{"compound": "Ba2YV2F11", "space_group": "P32", "method": "r²SCAN+U", "electron density of states mass [m_e]": 0.58, "effective density of conduction states at 300 K [per cm³]": 1.1e+19, "distance to the next conduction band of its spin [eV]": 0.32, "distance to the conduction bottom of the other spin [eV]": 0.02, "hole density of states mass [m_e]": 25, "effective density of valence states at 300 K [per cm³]": 3.1e+21}